With rVV10, we obtain for In2GeF4 (space group I4/mmm) a mh* (harmonic average over directions) of 2.099 m0, a GH of 15.90 GPa, an aggregate Young's modulus Y (VRH) of 40.81 GPa, a second-order elastic constant C11 of 60.31 GPa and a second-order elastic constant C12 of 41.40 GPa. Calculations on YLaAg2Se4 (space group P2/m) with DFT-PBEsol (remark: doubtful) yield a mh* (harmonic average over directions) of 0.465 m0.